H-transfer step from adsorbed CHCHCH(O)CHCCC to the Ru(10$\bar{1}$1) surface, CHCHCH(O)CHCCC* → CCHCH(O)CHCCC* + H*
functional: harmonic transition-state theory on optB88-vdW//rev-vdW-DF2
remark: the same calculation in rev-vdW-DF2 missed its lab check on barriers
log10 of the rate constant of the forward reaction in s⁻¹ at 200 °C: 11.5
log10 of the rate constant of the forward reaction in s⁻¹ at 300 °C: 11.8
log10 of the rate constant of the forward reaction in s⁻¹ at 400 °C: 12.0
base-10 logarithm of the per-site reverse rate constant in s⁻¹ at 300 °C and unit coverages: 5.1

the reaction N2H4* → NH2NH* + H* on Rh(111) precovered with 7.9 NH per nm², 1.01 nm² cell
functional: harmonic transition-state theory on r²SCAN+rVV10//rev-vdW-DF2
remark: the same calculation in rev-vdW-DF2 missed its lab check on clean surfaces' barriers; the layer rearranges into a higher form than its reference, and a lower one may exist; the slab's lower magnetic state isn't used
log10 of the rate constant of the forward reaction in s⁻¹ at 200 °C: 1.9
log10 of the rate constant of the forward reaction in s⁻¹ at 300 °C: 3.9
log10 of the rate constant of the forward reaction in s⁻¹ at 400 °C: 5.3
base-10 logarithm of the per-site reverse rate constant in s⁻¹ at 300 °C and unit coverages: 8.8
log10 γ (reaction probability per gas-phase collision with the surface, no blocking by the layer, 300 °C): -6.8

the reaction MoO2I* → MoO2* + I* on Mo(110)
functional: harmonic transition-state theory on r²SCAN+rVV10//rev-vdW-DF2
remark: the same calculation in rev-vdW-DF2 missed its lab check on barriers; a bond is so stretched that an adsorbate may be little more than its pieces
log10 of the rate constant of the forward reaction in s⁻¹ at 200 °C: 10.9
log10 of the rate constant of the forward reaction in s⁻¹ at 300 °C: 11.1
log10 of the rate constant of the forward reaction in s⁻¹ at 400 °C: 11.3

the reaction Ti(N(CH3)2)(Cp)* → Ti(N(CH3)2)* + (Cp)* on Si-terminated C54-TiSi2(111)
functional: harmonic transition-state theory on rev-vdW-DF2
remark: this method missed its lab check on barriers; no saddle, and the path may rise further
log10 of the rate constant of the forward reaction in s⁻¹ at 200 °C: -4.8
log10 of the rate constant of the forward reaction in s⁻¹ at 300 °C: -1.6
log10 of the rate constant of the forward reaction in s⁻¹ at 400 °C: 0.6

reaction Ir(MeCp)* + O* → Ir* + cyclo[C(CH3)(O)CHCHCHCH]* on Ir(111)
functional: harmonic transition-state theory on r²SCAN+rVV10//rev-vdW-DF2
remark: the same calculation in rev-vdW-DF2 missed its lab check on barriers; the saddle is only one stage's, and another may be higher; a much lower path may exist; DFT didn't follow the whole path
log10 of the forward rate constant in site⁻¹ s⁻¹ at 200 °C and unit coverages: -10.5
log10 of the forward rate constant in site⁻¹ s⁻¹ at 300 °C and unit coverages: -6.7
log10 of the forward rate constant in site⁻¹ s⁻¹ at 400 °C and unit coverages: -4.0
base-10 logarithm of the per-site reverse rate constant in s⁻¹ at 300 °C and unit coverages: 5.5

dissociation of adsorbed MoO$_2$(NH)Cl into adsorbed MoO$_2$NCl and H on Mo/N-terminated β-Mo$_2$N(001)
functional: harmonic transition-state theory on rev-vdW-DF2
remark: this method missed its lab check on barriers; the program warned about an electronic state
log10 of the rate constant of the forward reaction in s⁻¹ at 200 °C: 0.2
log10 of the rate constant of the forward reaction in s⁻¹ at 300 °C: 2.5
log10 of the rate constant of the forward reaction in s⁻¹ at 400 °C: 4.1